DFT results

YSc$_2$In$_2$N$_5$ (R-3m), +1.6% equibiaxial strain in (0001) / PBEsol / orientationally averaged effective hole mass (harmonic average): 0.411 m_e / strain energy per atom: 7.820 meV per atom / half-trace of the in-plane stress tensor (compression negative): 6.319 GPa
BaSO$_3$ (P2$_1$/m) / PBEsol / average volume per atom: 16 A^3/atom
SnO$_2$ (C2), -2% equibiaxial strain in (001) / PET-OMAD-S (machine-learned potential) / strain energy per atom: 1.888 meV per atom / half-trace of the in-plane stress tensor (compression negative): -0.535 GPa
rhombohedral KIO$_3$, relaxed from R3 / r²SCAN / volumetric mass density: 4.028 g cm⁻³ / cell length a: 6.233 Å [expt.: KIO3 (P1): density = 3930 kg/m³ (305 K)]